At the r2SCAN+rVV10 level, clean TiC(100) with adsorbed O3 (coverage 0.82 per nm², reacted: split into 3 × O (on C and Ti), 2 O-O bonds opened) (remark: this method missed its lab check; other products may be lower) shows a reactive adsorption energy from the gas (negative if exothermic) of -9.57 eV.

At the RPBE-D3//r2SCAN+rVV10 level, EtSH adsorbed on bare tetragonal SrTiO3(001), SrO-ended (coverage 0.83 per nm², reacted: split into C2H5S (on Sr) and H (on O), 1 S-H bond opened) (remark: not checked against measurements; the real surface's reconstruction is left out; other products may be lower) shows a reactive adsorption energy from the gas (negative if exothermic) of -1.88 eV.

According to ωB97M-V//r2SCAN+rVV10, SiH2I2 adsorbed on bare hexagonal La2O3(0001) (coverage 0.83 per nm², reacted: split into SiH2I (on La and O) and I (on La), 1 I-Si bond opened) (remark: not checked against measurements; other products may be lower) has a reactive adsorption energy from the gas (negative if exothermic) of -2.87 eV.

According to RPBE-D3//r2SCAN+rVV10, SiH3(NiPr2) adsorbed on Ge(100)-(2×1), with one OH and one H on each dimer, and every OH on the same side of the row (coverage 0.78 per nm², reacted: split into SiC6H17NO (with OH from the surface, unbound) and H (on Ge), 1 Si-H bond opened) (remark: not checked against measurements; other products may be lower) has a reactive adsorption energy from the gas (negative if exothermic) of -1.35 eV.

According to rev-vdW-DF2//r2SCAN+rVV10, XeF2 adsorbed on bare β-Ga2O3(010) (coverage 0.73 per nm², reacted: split into Xe (unbound) and 2 × F (on Ga), 2 Xe-F bonds opened) (remark: not checked against measurements; the surface is metastable, as it has a lower form; other products may be lower) has a reactive adsorption energy from the gas (negative if exothermic) of -4.07 eV.

According to HSE06-D3//r2SCAN+rVV10, B2H6 over chlorinated rutile TiO2(110) bearing Cl at 2.6 nm⁻² in terminal and 2.6 nm⁻² in bridging sites (coverage 0.87 per nm², reacted: split into B2H5 (on O) and H (on O), 1 B-H bond opened) (remark: not checked against measurements; depends on the slab's thickness; other products may be lower) has a reactive adsorption energy from the gas (negative if exothermic) of -1.06 eV.

According to rev-vdW-DF2, trimethylindium on clean Ni(100) (coverage 1.04 per nm², reacted: split into InCH3 (on Ni) and 2 × CH3 (on Ni), 2 In-C bonds opened) (remark: the same calculation in r2SCAN+rVV10 missed its lab check; other products may be lower) has a reactive adsorption energy from the gas (negative if exothermic) of -2.94 eV.

According to HSE06-D3//r2SCAN+rVV10, O2 on amorphous Si3N4 (4.3 F and 4.3 NH per nm²) (coverage 0.86 per nm², reacted: split into O (on N) and O (on Si), 1 O-O bond opened) (remark: not checked against measurements; one small patch, and a learned potential made the glass; the surface is metastable, as it has a lower form; other products may be lower) has a reactive adsorption energy from the gas (negative if exothermic) of -0.01 eV.

At the rev-vdW-DF2 level, AsH3 on the Ti-ended clean TiN(111) slab (coverage 1.08 per nm², reacted: split into As (on Ti) and 3 × H (on Ti), 3 As-H bonds opened) (remark: the same calculation in r2SCAN+rVV10 missed its lab check; other products may be lower) shows a reactive adsorption energy from the gas (negative if exothermic) of -7.03 eV.

At the HSE06-D3//r2SCAN+rVV10 level, SiH2(NHtBu)2 adsorbed on bare Cu2O(111) (coverage 0.81 per nm², reacted: split into SiC8H21N2 (on Cu and O) and OH (with O from the surface, unbound), 1 Si-H bond opened) (remark: not checked against measurements; other products may be lower) shows a reactive adsorption energy from the gas (negative if exothermic) of -3.23 eV.

At the RPBE-D3//r2SCAN+rVV10 level, SiMe3F adsorbed on bare monoclinic ZrO2(-111) (coverage 0.75 per nm², reacted: split into SiC3H9 (on O) and F (on Zr), 1 Si-F bond opened) (remark: not checked against measurements; other products may be lower) shows a reactive adsorption energy from the gas (negative if exothermic) of -1.64 eV.

According to RPBE-D3//r2SCAN+rVV10, NF3 adsorbed on fluorinated bixbyite Y2O3(111), with 3.1 bridging F per nm² (coverage 0.52 per nm², reacted: split into NO (with O from the surface, on O and Y) and 3 × F (on Y), 3 F-N bonds opened) (remark: not checked against measurements; other products may be lower) has a reactive adsorption energy from the gas (negative if exothermic) of -5.85 eV.

According to r2SCAN+rVV10, AsH3 on the unpassivated (111) face of bixbyite-phase In2O3 (coverage 0.56 per nm², reacted: split into AsH2 (on O) and H (on O), 1 As-H bond opened) (remark: not checked against measurements; electrons probably enter the slab's conduction band, so it's sensitive to the cell and method; other products may be lower) has a reactive adsorption energy from the gas (negative if exothermic) of -1.58 eV.

According to ωB97M-V//r2SCAN+rVV10, clean AlN(10-10) with adsorbed AsH3 (coverage 1.08 per nm², reacted: split into AsH2 (on Al) and H (on N), 1 As-H bond opened) (remark: not checked against measurements; other products may be lower) has a reactive adsorption energy from the gas (negative if exothermic) of -2.09 eV.

At the rev-vdW-DF2 level, RuO4 on clean Ti(0001) (coverage 0.84 per nm², reacted: split into RuO (on Ti) and 3 × O (on Ti), 3 Ru-O bonds opened) (remark: the same calculation in r2SCAN+rVV10 missed its lab check; the program warned about an electronic state; other products may be lower) shows a reactive adsorption energy from the gas (negative if exothermic) of -19.04 eV.

According to r2SCAN+rVV10, NH2 on chlorinated α-Al2O3(0001) exposing 5.1 terminal Cl and 5.1 bridging OH per 100 Å² (coverage 0.73 per nm², reacted: NH3 (with H from the surface, unbound)) (remark: not checked against measurements; other products may be lower) has a reactive adsorption energy from the gas (negative if exothermic) of -1.59 eV.

At the vdW-DF2 level, Cl2 on clean Cu(100) (coverage 0.99 per nm², reacted: split into 2 × Cl (on Cu), 1 Cl-Cl bond opened) (remark: the same calculation in r2SCAN+rVV10 missed its lab check) shows a reactive adsorption energy from the gas (negative if exothermic) of -3.78 eV.

At the HSE06-D3//r2SCAN+rVV10 level, Cl2 adsorbed on hydroxylated wurtzite ZnO(0001) with 5.6 bridging OH per nm² (coverage 0.92 per nm², reacted: split into Cl (on Zn) and Cl (on O and Zn), 1 Cl-Cl bond opened) (remark: not checked against measurements; the slab has an unscreened polarization field; other products may be lower) shows a reactive adsorption energy from the gas (negative if exothermic) of -2.37 eV.

According to rev-vdW-DF2, SiMe3(NMe2) adsorbed on bare tetragonal W2N(001), of the β-Mo2N type (coverage 0.68 per nm², reacted: split into SiC4H12N (on W) and CH3 (on W), 1 Si-C bond opened) (remark: the same calculation in r2SCAN+rVV10 missed its lab check; the surface is metastable, as it has a lower form; other products may be lower) has a reactive adsorption energy from the gas (negative if exothermic) of -2.09 eV.

At the ωB97M-V//r2SCAN+rVV10 level, AlEt3 adsorbed on Si0.5Ge0.5(100)-(2×1), with one Cl on each dimer atom (coverage 0.82 per nm², reacted: split into AlC4H10Cl (with Cl from the surface, unbound) and C2H5 (on Si), 1 Al-C bond opened) (remark: not checked against measurements; one random arrangement of the alloy; counts from the monomer, though the vapour can be largely dimers; other products may be lower) shows a reactive adsorption energy from the gas (negative if exothermic) of -1.92 eV.

According to HSE06-D3//r2SCAN+rVV10, N2H4 adsorbed on GaN(0001), with OH on three in four of the top Ga atoms and H2O on the rest (coverage 0.95 per nm², reacted: N2H5 (with H from the surface, unbound)) (remark: not checked against measurements; the slab has an unscreened polarization field; the surface is metastable, as it has a lower form; other products may be lower) has a reactive adsorption energy from the gas (negative if exothermic) of -1.02 eV.

At the RPBE-D3//r2SCAN+rVV10 level, acetylacetone (enol) adsorbed on bare amorphous HfO2 (coverage 0.84 per nm², reacted: split into C5H7O2 (on Hf) and H (on O), 1 O-H bond opened) (remark: not checked against measurements; one small patch, and a learned potential made the glass; other products may be lower) shows a reactive adsorption energy from the gas (negative if exothermic) of -2.01 eV.

According to RPBE, HBr adsorbed on bare Re(0001) (coverage 0.95 per nm², reacted: split into Br (on Re) and H (on Re), 1 Br-H bond opened) (remark: the same calculation in r2SCAN+rVV10 missed its lab check; other products may be lower) has a reactive adsorption energy from the gas (negative if exothermic) of -2.07 eV.